Computed values

crystal, system, method, remark, initial-state O 1s binding energy relative to the average for oxygen in the defect-free film [eV], initial-state chemical shift of the O 1s XPS binding energy from the same atom's defect-free value [eV]
a-In–Ga–Zn–O with cation ratio In:Ga:Zn = 4:2:3, "O atom (bonded to 2 In and 1 Zn; to 2 In and 2 Zn without the defect; 2.73 Å from the defect) at an O vacancy (charge 0; the missing O was bonded to 3 In; nearest metals In at 1.5 Å, In at 2.1 Å, In at 2.5 Å, Zn at 2.8 Å and Zn at 3.3 Å)", DFT (r2SCAN), not checked against measurements; a learned potential made the glass; with the core hole its sign may differ, 0.07, 0.15
a-GaZnO (Ga:Zn = 1:5), "O atom (bonded to 4 Zn; 3.57 Å from the defect) (the higher in shift of 2 such) at an O vacancy (charge 0; the missing O was bonded to 4 Zn; nearest metals Zn at 1.5 Å, Zn at 1.7 Å, Zn at 2.0 Å, Zn at 2.1 Å and Zn at 2.8 Å)", DFT (r2SCAN), not checked against measurements; a learned potential made the glass; with the core hole its sign may differ, 0.62, 0.06
reduced-density amorphous InGaZnO4 (ρ = 4.75 g cm⁻³), "O atom (bonded to 2 In, 1 Ga and 1 Zn; 3.17 Å from the defect) at an O vacancy (charge +2; the missing O was bonded to 1 In and 1 Ga; nearest metals In at 2.4 Å, Ga at 2.5 Å, In at 3.0 Å, Ga at 3.3 Å and Zn at 3.3 Å)", DFT (r2SCAN), "not checked against measurements; a learned potential made the glass; includes a lasting rearrangement of the glass; without the cell's charged background, about 0.2 eV higher per unit of positive charge; with the core hole its sign may differ", 0.42, 0.30
amorphous In-Ga-Zn oxide (In:Ga:Zn = 2:1:1), "O atom (bonded to 1 In and 2 Ga; 2.65 Å from the defect) at an O vacancy holding two H (charge 0; as two H on metals; the missing O was bonded to 1 In, 1 Ga and 2 Zn; nearest metals In at 1.9 Å, Ga at 2.0 Å, Zn at 2.1 Å, Zn at 2.2 Å and Zn at 3.6 Å)", DFT (r2SCAN), not checked against measurements; a learned potential made the glass; with the core hole its sign may differ, -0.07, -0.16